Calculated properties

Calculations on the reaction Ta(NtBu)(NMe2)3 → Ta(NtBu)(NMe2)2* + NMe2* (Ta(NtBu)(NMe2)3 = (tert-butylimido)tris(dimethylamido)tantalum) at a full inhibitor layer of aniline (bound by aniline → C6H6N* + ½ H2; 2.0 per nm²) on clean W(110) (1.48 nm² periodic slab, gas held at 10 Pa) with transition-state theory on rev-vdW-DF2//r²SCAN+rVV10 (remark: not checked against measurements; with estimated vibrations) yield a log10 of the surface reaction rate constant relative to the adsorbed state, k in s⁻¹, T = 250 °C of 3.4. Calculations on the reaction O-H* + HfCp(OMe)3 → O-Hf(OMe)3* + CpH (HfCp(OMe)3 = (cyclopentadienyl)trimethoxohafnium) at a full inhibitor layer of bis(dimethylamino)dimethylsilane (bound by SiMe2(NMe2)2 + H* → SiC4H12N* + C2H7N; 1.7 per nm²) on amorphous HfO2 surface with an OH density of 6.7 nm⁻² (1.19 nm² periodic slab, gas held at 10 Pa) with transition-state theory on HSE06-D3(BJ)//r²SCAN+rVV10 (remark: not checked against measurements; one patch of a glass that a learned potential made; with estimated vibrations) yield a log10 of the surface reaction rate constant relative to the adsorbed state, k in s⁻¹, T = 250 °C of -3.7. With transition-state theory on optB88-vdW//r²SCAN+rVV10, we obtain for the reaction MoOCl4 → MoOCl3* + Cl* on amorphous Al2O3 with 7.2 OH per nm² (1.11 nm² cell, gas at 10 Pa) (remark: r2SCAN+rVV10 missed its lab check on sticking probabilities; includes a surface proton's move; one patch of a glass that a learned potential made; the saddle may be that of another motion; the slab has a lower form; with estimated vibrations) a log10 of the surface reaction rate constant relative to the adsorbed state, k in s⁻¹, T = 250 °C of 2.4. Calculations on the reaction [C5H9O2]* + Ru(tmm)(CO)3 → [C5H9O2]Ru(tmm)(CO)2* + CO (Ru(tmm)(CO)3 = tricarbonyl(trimethylenemethane)ruthenium) at a full inhibitor layer of pivalic acid (bound by tBuCOOH → C5H9O2* + ½ H2; 3.8 per nm²), less one molecule per cell, on clean Ru(0001) (1.57 nm² periodic slab, gas held at 10 Pa) with transition-state theory on rev-vdW-DF2//r²SCAN+rVV10 (remark: not checked against measurements; from a constrained structure, not a true saddle; the products lie above the transition state; with estimated vibrations) yield a log10 of the surface reaction rate constant relative to the adsorbed state, k in s⁻¹, T = 250 °C of 3.0. Calculations on the reaction [C2H3O2]* + RuCp2 → C5H5* + [C2H3O2]Ru(C5H5) (RuCp2 = bis(cyclopentadienyl)ruthenium) at a full inhibitor layer of acetic acid (bound by AcOH + NH2* → C2H3O2* + NH3; 4.3 per nm²) on amorphous Si3N4, surface groups: 4.3 NH2/nm² + 4.3 NH/nm² (1.16 nm² periodic slab, gas held at 10 Pa) with transition-state theory on ωB97M-V//r²SCAN+rVV10 (remark: not checked against measurements; from a constrained structure, not a true saddle; its edge-sharing tetrahedra may be unusually reactive; one patch of a glass that a learned potential made; the slab has a lower form; with estimated vibrations) yield a log10 of the surface reaction rate constant relative to the adsorbed state, k in s⁻¹, T = 250 °C of -34.8. With transition-state theory on optB88-vdW//r²SCAN+rVV10, we obtain for the reaction [C6H6N]* + HfCl4 → Cl* + [C6H6N]HfCl3 at a full inhibitor layer of aniline (bound by aniline + OH* → C6H6N* + H2O; 4.2 per nm²), less one molecule per cell, on Cu2O(100) with 5.6 bridging OH per nm² (a model of copper's native oxide) (1.43 nm² cell, gas at 10 Pa) (remark: not checked against measurements; a surface atom is drawn up, over an unknown barrier; from a constrained structure, not a true saddle; the products lie above the transition state; with estimated vibrations) a log10 of the surface reaction rate constant relative to the adsorbed state, k in s⁻¹, T = 250 °C of 2.6. Calculations on the reaction TiBr4 → TiBr3* + Br* (opening one of the surface's Si-Si bonds) on dimerized Si(100)-(2×1) surface saturated with one H atom per dimer atom (1.18 nm² periodic slab, gas held at 10 Pa) with transition-state theory on rev-vdW-DF2//r²SCAN+rVV10 (remark: this method missed its lab check on sticking probabilities; with estimated vibrations) yield a log10 of the surface reaction rate constant relative to the adsorbed state, k in s⁻¹, T = 250 °C of -0.6. With transition-state theory on rev-vdW-DF2//r²SCAN+rVV10, we obtain for the reaction SiMe2(NMe2)2 → SiMe2(NMe2)* + NMe2* (SiMe2(NMe2)2 = bis(dimethylamino)dimethylsilane) on amorphous Ta2O5 surface with an OH density of 4.7 nm⁻² (1.27 nm² periodic slab, gas held at 10 Pa) (remark: this method missed its lab check on sticking probabilities; one patch of a glass that a learned potential made; the slab has a lower form; with estimated vibrations) a log10 of the surface reaction rate constant relative to the adsorbed state, k in s⁻¹, T = 250 °C of 3.8. With transition-state theory on rev-vdW-DF2//r²SCAN+rVV10, we obtain for the reaction [C2H3O2]* + MoO2Cl2 → Cl* + [C2H3O2]MoO2Cl at a full inhibitor layer of acetic acid (bound by AcOH + OH* → C2H3O2* + H2O; 3.4 per nm²), less one molecule per cell, on amorphous SiO2 surface with an OH density of 4.1 nm⁻² (1.45 nm² periodic slab, gas held at 10 Pa) (remark: not checked against measurements; one patch of a glass that a learned potential made; the slab has a lower form; with estimated vibrations) a log10 of the surface reaction rate constant relative to the adsorbed state, k in s⁻¹, T = 400 °C of 2.0. With transition-state theory on optB88-vdW//r²SCAN+rVV10, we obtain for the reaction Hacac → acac* + H* (by O-H scission; Hacac = acetylacetone (enol)) on amorphous-like RuO2 layer on Ru(0001) with 3.8 surface OH per nm² (modelling Ru's native oxide) (1.57 nm² periodic slab, gas held at 10 Pa) (remark: r2SCAN+rVV10 missed its lab check on sticking probabilities; a lower path may exist; its electronic state is in doubt; one patch of a glass that a learned potential made) a log10 of the surface reaction rate constant relative to the adsorbed state, k in s⁻¹, T = 250 °C of 9.2. Calculations on the reaction [C2F3O2]* + Ru(tmm)(CO)3 → [C2F3O2]Ru(tmm)(CO)2* + CO (Ru(tmm)(CO)3 = tricarbonyl(trimethylenemethane)ruthenium) at a full inhibitor layer of CF3COOH (bound by CF3COOH → C2O2F3* + ½ H2; 5.6 per nm²), less one molecule per cell, on clean (100)-oriented TiN surface (1.78 nm² periodic slab, gas held at 10 Pa) with transition-state theory on rev-vdW-DF2//r²SCAN+rVV10 (remark: not checked against measurements; from a constrained structure, not a true saddle; its electronic state is in doubt; with estimated vibrations) yield a log10 of the surface reaction rate constant relative to the adsorbed state, k in s⁻¹, T = 250 °C of -41.6. With transition-state theory on optB88-vdW//r²SCAN+rVV10, we obtain for the reaction Ru(tmm)(CO)3 → Ru(tmm)(CO)2* + CO* (Ru(tmm)(CO)3 = tricarbonyl(trimethylenemethane)ruthenium) at a full inhibitor layer of acetic acid (bound by AcOH → C2H3O* + O* + ½ H2; 3.9 per nm²), less one molecule per cell, on clean Mo(110) (1.54 nm² periodic slab, gas held at 10 Pa) (remark: not checked against measurements; from a constrained structure, not a true saddle; the inhibitors move aside, over an unknown barrier; the top may be a constrained point on the way into the layer; with estimated vibrations) a log10 of the surface reaction rate constant relative to the adsorbed state, k in s⁻¹, T = 250 °C of -0.9. Calculations on the reaction HfCl4 → HfCl2* + Cl* + Cl* (in which further bonds part too) on clean Ta(110) (1.23 nm² periodic slab, gas held at 10 Pa) with transition-state theory on optB88-vdW//r²SCAN+rVV10 (remark: r2SCAN+rVV10 missed its lab check on sticking probabilities; a higher saddle may lie on the way) yield a log10 of the surface reaction rate constant relative to the adsorbed state, k in s⁻¹, T = 250 °C of 12.7 and a decadic logarithm of the reaction probability per incident molecule at 250 °C of 0.0. With transition-state theory on ωB97M-V//r²SCAN+rVV10, we obtain for the reaction BuPO3H2 → O2P(OH)Bu* + H* (by O-H scission; BuPO3H2 = butylphosphonic acid) on amorphous WO3 with 4.1 OH per nm² (a model of tungsten's native oxide) (1.46 nm² cell, gas at 10 Pa) (remark: r2SCAN+rVV10 missed its lab check on sticking probabilities; a lower path may exist; one patch of a glass that a learned potential made; with estimated vibrations) a log10 of the surface reaction rate constant relative to the adsorbed state, k in s⁻¹, T = 250 °C of 6.8. Calculations on the reaction N-H* + Mo(MeCp)(CO)2(NO) → N-Mo(CO)2(NO)* + MeCpH (Mo(MeCp)(CO)2(NO) = dicarbonyl(methylcyclopentadienyl)(nitrosyl)molybdenum) on AlN(0001), with NH2 on three in four of the top Al atoms and NH3 on the rest (1.00 nm² cell, gas at 10 Pa) with transition-state theory on rev-vdW-DF2//r²SCAN+rVV10 (remark: this method missed its lab check on sticking probabilities; a higher saddle may lie on the way; the polar slab has an unscreened field; with estimated vibrations) yield a log10 of the surface reaction rate constant relative to the adsorbed state, k in s⁻¹, T = 250 °C of -14.8. With transition-state theory on rev-vdW-DF2//r²SCAN+rVV10, we obtain for the reaction [C5H7N2]* + Ru(tmm)(CO)3 → [C5H7N2]Ru(tmm)(CO)2* + CO (Ru(tmm)(CO)3 = tricarbonyl(trimethylenemethane)ruthenium) at a full inhibitor layer of 1,3-dimethylimidazol-2-ylidene (bound by IMe → C5H7N2* + ½ H2; 3.4 per nm²) on clean Cu(111) (1.48 nm² periodic slab, gas held at 10 Pa) (remark: not checked against measurements; from a constrained structure, not a true saddle; with estimated vibrations) a log10 of the surface reaction rate constant relative to the adsorbed state, k in s⁻¹, T = 250 °C of -26.2.